| formula | space group | theory | total magnetic moment per atom [μB/atom] |
|---|---|---|---|
| MnVO4 | P-1 | r2SCAN+U | 0.00 |
| orthorhombic LiAl₅ | Cmcm, orthorhombic | optB86b-vdW | 0.00 |
| cubic Au₃Sn₂Si₃P₆ | I4̄3m, cubic | r2SCAN+rVV10 | 0.00 |
| ScTaO4 | P-421m | DFT-r2SCAN | 0.00 |
| orthorhombic HfGe | Pnma, orthorhombic | DFT-r2SCAN | 0.00 |
| LiBa2GaP2Se | I-4m2 | DFT-r2SCAN | 0.00 |
| hexagonal BaZn(CO₃)F₂ | P6₃/m, hexagonal | DFT-HSE06 | 0.00 |
| tetragonal LiPd₄O₅ | P4₂/m, tetragonal | DFT-r2SCAN | 0.00 |
| K2TlGaSn4 | Cc | DFT-r2SCAN | 0.00 |
| rhombohedral RbTe₂O₆ | R3̄m, rhombohedral | DFT-r2SCAN | 0.00 |
| tetragonal ZnCrTeO₆ | P4₂nm, tetragonal | r2SCAN+U | 0.22 |
| trigonal CaPb₅ | P3̄m1, trigonal | DFT-r2SCAN | 0.00 |
| rhombohedral Na₉RhSi₆O₁₈ | R3c, rhombohedral | r2SCAN+rVV10 | 0.00 |
| rhombohedral yttrium scandate | R3̄, rhombohedral | HSE06+D3 | 0.00 |
| tetragonal BaThIr₄Ge₄ | P4/mmm, tetragonal | DFT-r2SCAN | 0.00 |
| trigonal ZnBe₂Se₃ | P3m1, trigonal | r2SCAN+rVV10 | 0.00 |
| triclinic zinc tungstate | P1̄, triclinic | r2SCAN+U | 0.00 |
| hexagonal ScVC₂ | P6₃/mmc, hexagonal | DFT-r2SCAN | 0.00 |
| tetragonal Ti₃N₅ | P4/mmm, tetragonal | DFT-PBEsol | 0.00 |
| rhombohedral SnGeO₃ | R3̄, rhombohedral | DFT-HSE06 | 0.00 |
| orthorhombic Ti₄BN₂ | Cmcm, orthorhombic | DFT-r2SCAN | 0.00 |
| monoclinic Rb₃Ca₂VMo₂O₁₂ | C2/c, monoclinic | DFT-r2SCAN | 0.00 |
| hexagonal MgZrSe₂ | P6₃/mmc, hexagonal | DFT-HSE06 | 0.00 |
| tetragonal CdGa₂SnP₄ | I4̄, tetragonal | HSE06+D3 | 0.00 |